Simulation summary

We ran r2SCAN meta-GGA on Cr2AuS4 (Fd-3m, cubic) and found that its per-atom electron population of the occupied Au(5d) states is 9.4, its mean energy of the filled gold 5d states measured from the Fermi level is -3.79 eV, its per-atom electron population of the occupied Cr(3d) states is 4.7, its mean energy of the filled chromium 3d states measured from the Fermi level is -2.26 eV, its per-atom electron population of the occupied S(3p) states is 4.6 and its mean energy of the filled sulfur 3p states measured from the Fermi level is -3.43 eV.

When LaGeI (P-3m1, trigonal) is calculated with r²SCAN+rVV10, the mean atoms-in-molecules (AIM) charge on La is 1.55 e, the mean atoms-in-molecules (AIM) charge on Ge is -0.86 e and the mean atoms-in-molecules (AIM) charge on I is -0.68 e.

When ZrCaP (P4/nmm, tetragonal) is calculated with r2SCAN meta-GGA, the Fermi-level density of states is 0.26 per eV per atom.

We ran r²SCAN+rVV10 on C8H10MnN12 (P-1, triclinic) and found that its B_0 is 17 GPa.

When MgSiO3 (Pbca) is calculated with r2SCAN meta-GGA, the energy separation ΔE to the next valence band is 0.00 eV.

We ran r2SCAN meta-GGA on titanium diarsenide (TiAs2) (Pnnm, orthorhombic) and found that its 44 component of the elastic stiffness tensor in Voigt notation is 73.7 GPa, its 55 component of the elastic stiffness tensor in Voigt notation is 85.7 GPa and its 66 component of the elastic stiffness tensor in Voigt notation is 73.7 GPa.

When Au2RuZr (P4/mmm, tetragonal) is calculated with r2SCAN meta-GGA, the σ_abs/V for a small spherical nanoparticle in water at λ = 400–700 nm is 7.1 μm²/μm³ and the σ_abs/V for a small spherical nanoparticle in water at λ = 700–1350 nm is 1.9 μm²/μm³.

When Yb2O6S (C2/c, monoclinic) is calculated with r²SCAN shifted to the HSE06 gap, the index of refraction for 589 nm light polarized perpendicular to the bc-plane is 1.79, the index of refraction for c-polarized light (589 nm) is 1.89 and the n_b(589 nm) is 1.90.

We ran r2SCAN meta-GGA on Ir2MgB2 (I4/mmm, tetragonal) and found that its B quadrupolar coupling constant C_Q (absolute value) is 0.727 MHz and its highest pure quadrupole resonance frequency of boron is 0.364 MHz.

We ran r²SCAN+rVV10 on C26H32N4O8Zn (P-1, triclinic) and found that its electron band mass is 4.30 m_0.

When Tl2Sr4N (I4_1/amd, tetragonal) is calculated with r2SCAN meta-GGA, the formation energy from the elements is -0.6 eV atom⁻¹.

We ran r2SCAN meta-GGA on RhCr3V4 (P4/mmm, tetragonal) and found that its shear modulus is 93.6 GPa, its Young modulus is 232 GPa, its transverse contraction ratio is 0.24, its ρ is 7.44 g/cm3, its B is 149 GPa and its universal anisotropy index A^U is 0.43.

We ran r²SCAN shifted to the HSE06 gap on PtNa2KO2 (Pnnm, orthorhombic) and found that its calculated E_onset − E_g is 0.04 eV, its photon energy at which the direct absorption coefficient reaches 10 μm⁻¹ is 3.97 eV, its direct absorption coefficient at 589 nm is 1.5 per μm and its η_max of an ideal 0.5 μm thick solar cell (direct transitions only) is 14.9 %.

We ran r²SCAN+U on NpPtNi2O8 (Cmmm, orthorhombic) and found that its absolute value of the spin moment μ_S at the Ni site (SOC included) is 1.57 Bohr magnetons, its absolute value of the spin moment μ_S at the Np site (SOC included) is 0.96 Bohr magnetons and its net spin magnetic moment including spin–orbit interaction is 4.97 μB per formula unit.

When Mg12Ba2Si7 (P-3, trigonal) is calculated with r2SCAN meta-GGA, the first-order pressure coefficient of the electronic gap is -7.1 meV/GPa, the calculated bandgap volume deformation potential α_V is 0.38 eV, the calculated volume deformation potential of the minimum direct band gap is 0.80 eV and the B is 52.8 GPa.

We ran r²SCAN+rVV10 on ThAlRbS4 (P2_1/m, monoclinic) and found that its per-atom electron population of the occupied S(3p) states is 4.7 and its occupied S 3p band centre relative to the VBM is -1.93 eV.